Calculated properties

| Formula | Space group | Method | Formation energy from the elements [eV atom⁻¹] |
|---|---|---|---|
| ordered Sc0.5Al0.5N | P6_3mc | DFT (r2SCAN) | -1.69 |
| Ca2Ag3AuZr2O8 | P2 | DFT (r2SCAN) | -2.29 |